Simulation summary

Q: What does r2SCAN+rVV10 give for RbLiZnS2 (space group I-4m2)?
A: The net magnetization is 0.0 Bohr magnetons per atom.